Computed values

Crystal; Case; Theory; Remark; Standard deviation over samples of the lowest formation energy plus long-range migration barrier (charge +1) [eV]
interstitial H in loosely packed, low-density amorphous InGaZnO4 (5.53 g/cm³); Fermi level at the conduction band edge, relative to ½H2; r2SCAN; "a learned potential made the glass; the activation energy is too high, to judge by measurements"; 0.10